Calculated properties

rhombohedral AsAlO$_{3}$ in R3m, rhombohedral, at 3 GPa | PW91 | electron band mass 0.72 m0
monoclinic TaScCl$_{8}$ in P2, monoclinic | DFT-PBE | electron band mass 2.74 m0
MgAl2SiO6 in P-3m1, +3% biaxial strain in the (0001) plane, other dimensions held | LDA (VWN) | electron band mass 0.43 m0
monoclinic Al$_{2}$PCl$_{2}$Br in P2/m, monoclinic | rev-vdW-DF2 | electron band mass 0.54 m0
CaB2PtO6 in R-3, +1.5% biaxial strain in the (10-10) plane | SCAN | electron band mass 2.34 m0
tetragonal TiHfSr$_{2}$O$_{6}$ in P4/mmm, tetragonal, +1% uniaxial strain along [100], other dimensions held | DFT-r2SCAN | electron band mass 0.75 m0
tetragonal Ti$_{2}$CaSrO$_{6}$ in I-42m, tetragonal, -3.6% biaxial strain in the (001) plane | DFT-r2SCAN (remark: doubtful) | electron band mass 0.97 m0
orthorhombic LiNa$_{2}$S$_{3}$ in Amm2, orthorhombic | DFT-PBE | electron band mass 0.35 m0
CdIn2Se4 in I-4, on the lattice of ZnIn2Se4 | DFT-PBEsol | electron band mass 0.08 m0; vs expt.: unstrained CdIn2Se4 (phase not stated): electron mass = 0.15 m_e
orthorhombic In$_{6}$P$_{5}$As in C222, orthorhombic, +1.2% biaxial strain in the (001) plane | r2SCAN+D3(BJ) | electron band mass 0.06 m0
AsSbCl3I3 in P3, No. 143 | PBE+D3(BJ) (remark: doubtful) | electron band mass 1.24 m0
LuCuNCl in P3m1 | DFT-PBE | electron band mass 0.46 m0
K4ZnSb2 in C2221, No. 20 | WC | electron band mass 0.18 m0
monoclinic Ti$_{2}$AgNaRb$_{2}$O$_{6}$ in C2, monoclinic | DFT-PBEsol | electron band mass 0.91 m0
monoclinic MoVTaO$_{8}$ in Cm, monoclinic, at 10 GPa | TASK | electron band mass 1.11 m0
tetragonal TiSnPbSrO$_{6}$ in I-4, tetragonal, +1.5% biaxial strain in the (100) plane, other dimensions held | DFT (LDA) (remark: doubtful) | electron band mass 0.58 m0
monoclinic AlGa$_{6}$P$_{2}$As$_{5}$ in Cm, monoclinic | MS2 | electron band mass 0.08 m0
hexagonal AlBN$_{2}$ in P-6m2, hexagonal, at 1 GPa | PBE+D3 | electron band mass 0.71 m0
VReS4, atomically thin sheet, -1% in-plane biaxial strain | DFT-PBEsol | electron band mass 0.63 m0
monoclinic Rb$_{6}$ClBr$_{5}$ in C2/m, monoclinic | DFT-PBEsol | electron band mass 0.31 m0
thortveitite-type lutetium disilicate | rev-vdW-DF2 | electron band mass 0.47 m0
3C-carborundum in F-43m, cubic, +2.4% uniaxial strain along [001] | DFT-PBEsol | electron band mass 0.29 m0; vs expt.: unstrained SiC (zincblende, F-43m): electron mass = 0.31 m_e
monoclinic Pb$_{8}$SeTe$_{7}$ in C2/m, monoclinic, -0.8% uniaxial strain along [010] | DFT-PBE | electron band mass 0.14 m0
Ba2BiTaO6 in R-3, -3% biaxial strain in the (0001) plane | vdW-DF2 | electron band mass 0.50 m0
NaCrSe2 in R-3m, -1.5% uniaxial strain along [1-100] | DFT (LDA) (remark: doubtful) | electron band mass 0.33 m0
hexagonal MoSSe in P-6m2, hexagonal, -0.5% uniaxial strain along [11-20] | optB88-vdW (remark: doubtful) | electron band mass 0.66 m0
trigonal CdH$_{2}$O$_{2}$ in P-3m1, trigonal | rev-vdW-DF2 | electron band mass 0.31 m0
rhombohedral GeTi$_{3}$O$_{8}$ in R3m, rhombohedral, +3.6% biaxial strain in the (0001) plane | GFN1-xTB (tight binding) (remark: doubtful) | electron band mass 2.34 m0
orthorhombic Pb$_{3}$Se$_{2}$Te in Immm, orthorhombic | DFT (LDA) (remark: doubtful) | electron band mass 0.13 m0
trigonal Cd$_{3}$SeTe$_{2}$ in P3m1, trigonal, -0.5% uniaxial strain along [1-100] | DFT-PBE (remark: doubtful: the gap is so narrow that the bands may be inverted) | electron band mass 0.04 m0
tetragonal SnHfPb$_{2}$O$_{6}$ in P4/mmm, tetragonal | revPBE | electron band mass 0.34 m0
BaCaTi2O6 in I-42m, tetragonal | DFT-PBEsol (remark: doubtful) | electron band mass 1.16 m0